Calculated properties

[r2SCAN meta-GGA] Sr2Ag2In3 (C2/m): theoretical energy band gap = 0.00 eV
[GW (G0W0 from r²SCAN)] barium tellurate (BaTeO4) (P21/c, no. 14): theoretical energy band gap = 5.15 eV
[HSE06 hybrid DFT] BaYCuO3 (Cmcm): theoretical energy band gap = 4.28 eV
[r2SCAN meta-GGA] Pd7InBi2 (I4/mmm, no. 139): theoretical energy band gap = 0.00 eV